Simulation summary

KLaZrO4 in P-421m by DFT (r2SCAN) → distance to the next valence band 0.00 eV